{"formula": "cubic diamond (carbon)", "case": "Al-Al pair (AlC–AlC), charge 0, atom: Al with 9 C at 1.77 to 2.15 Å and 1 Al at 2.21 Å, part of the defect", "xc": "r2SCAN ΔSCF", "remark": "such values missed their lab check, which had only other elements; one k-point can split like atoms by about 0.3 eV", "Al 2p core-level binding energy shift relative to substitutional Al on the C site in charge state -1 [eV]": 4.29, "Al 2p initial-state CLS vs. Al_C (q = -1) [eV]": 4.26, "final-state relaxation contribution to the Al 2p BE shift (reference: Al on the C sublattice at charge -1) [eV]": 0.03}
{"formula": "CF2 adsorbed on GaN(10-10), with one NH2 on each top Ga and one H on each top N", "case": "coverage 1.01 per nm², reacted: CH2NF2 (with NH2 from the surface, on Ga)", "xc": "ωB97M-V//r2SCAN+rVV10", "remark": "not checked against measurements; other products may be lower", "E_ads for reactive adsorption from the gas phase (negative if exothermic) [eV]": -2.11}
{"formula": "amorphous AlN", "case": "reaction Al-N + CH3OH → Al-OCH3 + H-N of one molecule with one Al-N bond, at one 1.86 Å bond picked for a low transition state, with the attacked Al bonded to 4 N, and the leaving N to 4 Al at angles of 86°, 107° and 162° to the bond", "xc": "PBE0-D3(BJ) on r2SCAN+rVV10 geometries", "remark": "a learned potential made the glass", "calculated zone-center band gap of the bare supercell before adding the molecule [eV]": 4.21}
{"formula": "a-SiO2 with OH coverage of 4.1 nm⁻²", "case": "adsorbed product of the step O-H* + O-Ta(NMe2)4* → (O)2Ta(NMe2)3* + HNMe2 (earlier: Ta(NMe2)5 binds at O-H and loses NMe2 as HNMe2), surface coverage 0.69 nm⁻²", "xc": "r2SCAN on r2SCAN+rVV10 geometries", "remark": "one small patch, and a learned potential made the glass; the surface is metastable, as it has a lower form; the product may have lower forms", "adsorption-induced vacuum level shift ΔE_vac (relative to the surface without adsorbate) [eV]": -0.60}
{"formula": "NbC (niobium monocarbide)", "sg": "#225", "case": "interstitial Na atom (Na_{i})", "xc": "PBEsol on r2SCAN geometries", "remark": "not checked against measurements; the ideal crystal is unstable in this method; it pushes an atom of C off its site", "Na defect formation energy (reference: elemental bulk Na) [eV]": 9.11}
{"formula": "the aqueous cleavage of the Si-O bond of Si(OH)3-OAs(OH)2 (a cluster model of arsenic-doped oxide) by HF with HCl", "case": "3 further explicit waters, etchant at 1 mol/L, its parts already together, associative path", "xc": "ωB97M-V/C-PCM//B3LYP-D4", "remark": "this method missed its lab check", "effective activation Gibbs energy at 25 °C (maximum rise above the lowest preceding minimum, reactants included) [kJ mol⁻¹]": 40.2, "base-10 logarithm of the per-bond Eyring rate in s⁻¹ at 25 °C and a pre-associated etchant concentration of 1 mol L⁻¹": 5.7}
{"formula": "H-covered Ge(001)-2×1, with its top layer of Si", "case": "gain peak (mostly the Si-H stretch of SiH bonded to two Ge) in the infrared difference spectrum (after less before, reacting groups only, field normal to the surface, 20 cm-1 line width) of the step H* + H* → H2(g) (with both atoms from the first of two neighbouring top atoms that aren't dimerised (SiH-H and SiH-H); each site atom also has an outer H), 2.6 nm² supercell", "xc": "r2SCAN+rVV10", "remark": "not checked against measurements; the product may have lower forms", "IR intensity gain per cell, expressed as a single line of equal peak height [km/mol]": 12}
{"formula": "an O dangling bond (backed by one Si) near the interface of SiO2 on Si0.5Ge0.5(001) strained to Si", "case": "5.3 Å into the amorphous SiO2 from interface 1, total charge 0, reaction: O-H + H′2 → O-H′ + HH′", "xc": "HISS", "remark": "one path at one site in one model; the products have a lower arrangement; the same calculation in HSE06 missed its lab check", "barrier height for the reverse reaction [eV]": 3.10}